{"formula": "antifluorite Mg2Ge", "case": "self-trapped hole (STH)", "xc": "r2SCAN", "remark": "no self-trapped carrier was found", "trapping energy [eV]": 0.00}
{"formula": "AgPtO2", "sg": "No. 10", "case": "self-trapped hole (STH)", "xc": "r2SCAN", "remark": "no self-trapped carrier was found", "trapping energy [eV]": 0.00}
{"formula": "MgSn2O5", "sg": "No. 63", "case": "self-trapped hole (STH)", "xc": "r2SCAN", "trapping energy [eV]": 0.78, "energy level above the valence band maximum [eV]": 2.09, "distortion energy E_dist [eV]": 1.31}
{"formula": "HgCd2Te3", "sg": "No. 36", "case": "self-trapped hole (STH)", "xc": "r2SCAN+rVV10", "remark": "no self-trapped carrier was found", "trapping energy [eV]": 0.00}
{"formula": "Cu2ZnSiS4", "sg": "Pc", "case": "self-trapped hole", "xc": "r2SCAN", "remark": "no self-trapped carrier was found", "trapping energy [eV]": 0.00}
{"formula": "Cu6SnWS8", "sg": "No. 216", "case": "electron trapped by its own lattice distortion", "xc": "r2SCAN", "remark": "no self-trapped carrier was found", "trapping energy [eV]": 0.00}
{"formula": "ordered Mg0.25Zn0.75S", "sg": "No. 215", "case": "self-trapped hole (STH)", "xc": "r2SCAN", "remark": "no self-trapped carrier was found", "trapping energy [eV]": 0.00}
{"formula": "Sr2CaWO6", "sg": "No. 14", "case": "self-trapped hole (STH)", "xc": "r2SCAN", "trapping energy [eV]": 0.88, "energy level above the valence band maximum [eV]": 2.21, "distortion energy E_dist [eV]": 1.33, "barrier height for site-to-site hopping [eV]": 0.39}
{"formula": "Mg3SeS2", "sg": "No. 71", "case": "electron trapped by its own lattice distortion", "xc": "r2SCAN", "remark": "no self-trapped carrier was found", "trapping energy [eV]": 0.00}
{"formula": "LaCuTeS", "sg": "P21/c", "case": "self-trapped hole", "xc": "r2SCAN", "remark": "no self-trapped carrier was found", "trapping energy [eV]": 0.00}
{"formula": "Mg2(BO3)F", "sg": "Pnma", "case": "self-trapped hole", "xc": "r2SCAN", "trapping energy [eV]": 1.24, "energy level above the valence band maximum [eV]": 2.71, "distortion energy E_dist [eV]": 1.47, "barrier height for site-to-site hopping [eV]": 0.20}
{"formula": "rock-salt SrO", "sg": "No. 225", "case": "electron trapped by its own lattice distortion", "xc": "r2SCAN", "remark": "no self-trapped carrier was found", "trapping energy [eV]": 0.00}